EAM (force field) run on TiTaMo2 (space group Pmmm) finished: shear modulus (Hill average) = 85.22 GPa, Young's modulus (Hill average) = 224.2 GPa, Poisson's ratio (Hill average) = 0.315, longitudinal speed of sound in a polycrystal = 5.470 km/s, transverse speed of sound in a polycrystal = 2.842 km/s, elastic Debye temperature = 371.6 K
DFT-PBEsol run on AlVO4 (aluminium vanadate) (space group F-43m) finished: shear modulus (Hill average) = 22.87 GPa, Young's modulus (Hill average) = 63.76 GPa, elastic constant C11 = 118.8 GPa, elastic constant C12 = 90.57 GPa, elastic constant C44 = 31.63 GPa
MACE-MPA-0 (machine-learned potential) run on Li2GaBTe4 (space group I-4) finished: shear modulus (Hill average) = 12.40 GPa, Young's modulus (Hill average) = 32.56 GPa, elastic constant C11 = 42.29 GPa, elastic constant C12 = 18.49 GPa, elastic constant C13 = 25.52 GPa, elastic constant C33 = 37.38 GPa
SevenNet-l3i5 (machine-learned potential) run on TaNb2Ti2N5 (space group P3m1) finished: shear modulus (Hill average) = 149.0 GPa, Young's modulus (Hill average) = 378.5 GPa, elastic constant C11 = 495.5 GPa, elastic constant C12 = 212.5 GPa, elastic constant C13 = 86.49 GPa, elastic constant C33 = 714.4 GPa
PET-MAD-S 1.6 (machine-learned potential) run on NbAlW10 (space group P-1) finished: shear modulus (Hill average) = 113.7 GPa, Young's modulus (Hill average) = 290.7 GPa, Poisson's ratio (Hill average) = 0.279, longitudinal speed of sound in a polycrystal = 4.681 km/s, transverse speed of sound in a polycrystal = 2.593 km/s, elastic Debye temperature = 341.1 K
MACE-MPA-0 (machine-learned potential) run on Ti2PtCuAl2 (space group P-6m2) finished: shear modulus (Hill average) = 57.13 GPa, Young's modulus (Hill average) = 150.3 GPa, elastic constant C11 = 284.3 GPa, elastic constant C12 = 124.0 GPa, elastic constant C13 = 85.63 GPa, elastic constant C33 = 147.9 GPa
PET-OMat-S (machine-learned potential) run on MnFe2Al3 (space group P4/mmm) finished: shear modulus (Hill average) = 81.37 GPa, Young's modulus (Hill average) = 207.8 GPa, elastic constant C11 = 224.2 GPa, elastic constant C12 = 111.7 GPa, elastic constant C13 = 133.9 GPa, elastic constant C33 = 190.4 GPa
DFT-PBEsol run on PbGeSi6 (space group R3m) finished: shear modulus (Hill average) = 45.74 GPa, Young's modulus (Hill average) = 114.5 GPa, elastic constant C11 = 143.9 GPa, elastic constant C12 = 46.93 GPa, elastic constant C13 = 40.51 GPa, elastic constant C33 = 146.7 GPa